Computed values

Calculations on trigonal ZnPtPuO6 in P-31c, trigonal with r2SCAN shifted to the HSE06 gap yield a calculated energy difference ΔE (absorption onset minus band gap) of 0.13 eV, a direct absorption onset at α = 10 μm⁻¹ of 2.26 eV, a linear absorption coefficient (direct transitions, 589 nm) of 0.00 per μm and an ideal solar cell efficiency for a 0.5 μm thick absorber with direct absorption only of 15.4 %.
With r2SCAN shifted to the HSE06 gap with spin–orbit coupling, we obtain for orthorhombic BiSF in Pnma, orthorhombic a calculated energy difference ΔE (absorption onset minus band gap) of 0.12 eV, a direct absorption onset at α = 10 μm⁻¹ of 2.54 eV, a linear absorption coefficient (direct transitions, 589 nm) of 0.00 per μm and an ideal solar cell efficiency for a 0.5 μm thick absorber with direct absorption only of 15.2 %.
Calculations on orthorhombic LiNp2MoO8 in Cmmm, orthorhombic with r2SCAN shifted to the HSE06 gap yield a calculated energy difference ΔE (absorption onset minus band gap) of 0.00 eV, a direct absorption onset at α = 10 μm⁻¹ of 1.28 eV, a linear absorption coefficient (direct transitions, 589 nm) of 8.1 per μm and an ideal solar cell efficiency for a 0.5 μm thick absorber with direct absorption only of 32.4 %.
With r2SCAN+rVV10 shifted to the HSE06 gap, we obtain for monoclinic Na3ErSb2Te6 in C2/m, monoclinic (remark: 4f levels left out) a calculated energy difference ΔE (absorption onset minus band gap) of 0.31 eV, a direct absorption onset at α = 10 μm⁻¹ of 2.07 eV and an ideal solar cell efficiency for a 0.5 μm thick absorber with direct absorption only of 17.6 %.
With r2SCAN shifted to the HSE06 gap, we obtain for hexagonal LiSrP in P6_3/mmc, hexagonal a calculated energy difference ΔE (absorption onset minus band gap) of 0.13 eV, a direct absorption onset at α = 10 μm⁻¹ of 2.93 eV, a linear absorption coefficient (direct transitions, 589 nm) of 0.00 per μm and an ideal solar cell efficiency for a 0.5 μm thick absorber with direct absorption only of 17.0 %.
With r2SCAN+rVV10 shifted to the HSE06 gap, we obtain for YInI6 in C2 a calculated energy difference ΔE (absorption onset minus band gap) of 0.19 eV, a direct absorption onset at α = 10 μm⁻¹ of 2.79 eV, a linear absorption coefficient (direct transitions, 589 nm) of 0.00 per μm and an ideal solar cell efficiency for a 0.5 μm thick absorber with direct absorption only of 10.2 %.
Calculations on orthorhombic SrSc2S4 in Pnma, orthorhombic with r2SCAN shifted to the HSE06 gap yield a calculated energy difference ΔE (absorption onset minus band gap) of 0.58 eV, a direct absorption onset at α = 10 μm⁻¹ of 3.43 eV, a linear absorption coefficient (direct transitions, 589 nm) of 0.00 per μm and an ideal solar cell efficiency for a 0.5 μm thick absorber with direct absorption only of 5.6 %.
Calculations on orthorhombic BaSrCdBiAs in Cmc2_1, orthorhombic with r2SCAN+rVV10 shifted to the HSE06 gap yield a calculated energy difference ΔE (absorption onset minus band gap) of 0.31 eV, a direct absorption onset at α = 10 μm⁻¹ of 1.98 eV, a linear absorption coefficient (direct transitions, 589 nm) of 12 per μm and an ideal solar cell efficiency for a 0.5 μm thick absorber with direct absorption only of 15.4 %.
Calculations on orthorhombic MgZnMoO4 in Imma, orthorhombic with r2SCAN+U shifted to the HSE06 gap yield a calculated energy difference ΔE (absorption onset minus band gap) of 0.38 eV, a direct absorption onset at α = 10 μm⁻¹ of 3.84 eV, a linear absorption coefficient (direct transitions, 589 nm) of 3.3 per μm and an ideal solar cell efficiency for a 0.5 μm thick absorber with direct absorption only of 12.3 %.
With r2SCAN+rVV10 shifted to the HSE06 gap, we obtain for monoclinic K3Dy2YTe6 in C2/m, monoclinic (remark: 4f levels left out) a calculated energy difference ΔE (absorption onset minus band gap) of 1.00 eV, a direct absorption onset at α = 10 μm⁻¹ of 2.99 eV, a linear absorption coefficient (direct transitions, 589 nm) of 0.00 per μm and an ideal solar cell efficiency for a 0.5 μm thick absorber with direct absorption only of 3.3 %.
With r2SCAN shifted to the HSE06 gap with spin–orbit coupling, we obtain for trigonal LuAgTe2 in P-3m1, trigonal a calculated energy difference ΔE (absorption onset minus band gap) of 0.88 eV, a direct absorption onset at α = 10 μm⁻¹ of 2.04 eV, a linear absorption coefficient (direct transitions, 589 nm) of 12 per μm and an ideal solar cell efficiency for a 0.5 μm thick absorber with direct absorption only of 11.0 %.
Calculations on orthorhombic ErPS in Pnma, orthorhombic with r2SCAN shifted to the HSE06 gap (remark: 4f levels left out) yield a calculated energy difference ΔE (absorption onset minus band gap) of 0.01 eV, a direct absorption onset at α = 10 μm⁻¹ of 2.34 eV, a linear absorption coefficient (direct transitions, 589 nm) of 6.6 per μm and an ideal solar cell efficiency for a 0.5 μm thick absorber with direct absorption only of 17.9 %.
With r2SCAN shifted to the HSE06 gap, we obtain for trigonal KGaAsH in P3m1, trigonal a calculated energy difference ΔE (absorption onset minus band gap) of 0.02 eV, a direct absorption onset at α = 10 μm⁻¹ of 2.39 eV, a linear absorption coefficient (direct transitions, 589 nm) of 4.4 per μm and an ideal solar cell efficiency for a 0.5 μm thick absorber with direct absorption only of 24.3 %.
Calculations on monoclinic CuScTe2 in C2/m, monoclinic with r2SCAN+rVV10 shifted to the HSE06 gap yield a calculated energy difference ΔE (absorption onset minus band gap) of 0.54 eV, a direct absorption onset at α = 10 μm⁻¹ of 1.60 eV, a linear absorption coefficient (direct transitions, 589 nm) of 35 per μm and an ideal solar cell efficiency for a 0.5 μm thick absorber with direct absorption only of 16.7 %.
With r2SCAN+U+rVV10 shifted to the HSE06 gap, we obtain for Ti3SBr4Cl3 in P3 a calculated energy difference ΔE (absorption onset minus band gap) of 0.04 eV, a direct absorption onset at α = 10 μm⁻¹ of 2.54 eV, a linear absorption coefficient (direct transitions, 589 nm) of 0.00 per μm and an ideal solar cell efficiency for a 0.5 μm thick absorber with direct absorption only of 12.8 %.
With r2SCAN+rVV10 shifted to the HSE06 gap, we obtain for monoclinic Na2Ca2US6 in C2/m, monoclinic a calculated energy difference ΔE (absorption onset minus band gap) of 0.36 eV, a direct absorption onset at α = 10 μm⁻¹ of 2.93 eV, a linear absorption coefficient (direct transitions, 589 nm) of 0.00 per μm and an ideal solar cell efficiency for a 0.5 μm thick absorber with direct absorption only of 9.2 %.
With r2SCAN shifted to the HSE06 gap, we obtain for monoclinic AgAuSe4 in P2/c, monoclinic a calculated energy difference ΔE (absorption onset minus band gap) of 0.78 eV, a direct absorption onset at α = 10 μm⁻¹ of 1.43 eV, a linear absorption coefficient (direct transitions, 589 nm) of 44 per μm and an ideal solar cell efficiency for a 0.5 μm thick absorber with direct absorption only of 9.0 %.
Calculations on AgBi2InSe5 in Cmc21 with r2SCAN+rVV10 shifted to the HSE06 gap yield a calculated energy difference ΔE (absorption onset minus band gap) of 0.46 eV, a direct absorption onset at α = 10 μm⁻¹ of 2.31 eV, a linear absorption coefficient (direct transitions, 589 nm) of 3.5 per μm and an ideal solar cell efficiency for a 0.5 μm thick absorber with direct absorption only of 21.3 %.
With r2SCAN shifted to the HSE06 gap, we obtain for monoclinic Am2(CN2)Cl2 in C2/m, monoclinic a calculated energy difference ΔE (absorption onset minus band gap) of 0.33 eV, a direct absorption onset at α = 10 μm⁻¹ of 2.36 eV, a linear absorption coefficient (direct transitions, 589 nm) of 0.12 per μm and an ideal solar cell efficiency for a 0.5 μm thick absorber with direct absorption only of 15.3 %.
With r2SCAN+U+rVV10 shifted to the HSE06 gap, we obtain for MnF5 in Pbcm a calculated energy difference ΔE (absorption onset minus band gap) of 0.06 eV, a direct absorption onset at α = 10 μm⁻¹ of 2.83 eV, a linear absorption coefficient (direct transitions, 589 nm) of 0.00 per μm and an ideal solar cell efficiency for a 0.5 μm thick absorber with direct absorption only of 16.1 %.
With r2SCAN shifted to the HSE06 gap with spin–orbit coupling, we obtain for tetragonal TlBiOSe in P4/nmm, tetragonal a calculated energy difference ΔE (absorption onset minus band gap) of 0.37 eV, a direct absorption onset at α = 10 μm⁻¹ of 1.88 eV, a linear absorption coefficient (direct transitions, 589 nm) of 34 per μm and an ideal solar cell efficiency for a 0.5 μm thick absorber with direct absorption only of 14.5 %.
Calculations on CeMoO4Cl in P21/c with r2SCAN+U shifted to the HSE06 gap yield a calculated energy difference ΔE (absorption onset minus band gap) of 0.08 eV, a direct absorption onset at α = 10 μm⁻¹ of 5.40 eV, a linear absorption coefficient (direct transitions, 589 nm) of 0.00 per μm and an ideal solar cell efficiency for a 0.5 μm thick absorber with direct absorption only of 6.6 %.
Calculations on monoclinic Ba2TiSe5 in P2_1/c, monoclinic with r2SCAN+rVV10 shifted to the HSE06 gap yield a calculated energy difference ΔE (absorption onset minus band gap) of 0.03 eV, a direct absorption onset at α = 10 μm⁻¹ of 2.40 eV, a linear absorption coefficient (direct transitions, 589 nm) of 0.00 per μm and an ideal solar cell efficiency for a 0.5 μm thick absorber with direct absorption only of 15.6 %.
Calculations on orthorhombic Cs3CrF7 in Pbam, orthorhombic with r2SCAN+U shifted to the HSE06 gap yield a calculated energy difference ΔE (absorption onset minus band gap) of 2.20 eV, a direct absorption onset at α = 10 μm⁻¹ of 4.90 eV, a linear absorption coefficient (direct transitions, 589 nm) of 0.00 per μm and an ideal solar cell efficiency for a 0.5 μm thick absorber with direct absorption only of 2.0 %.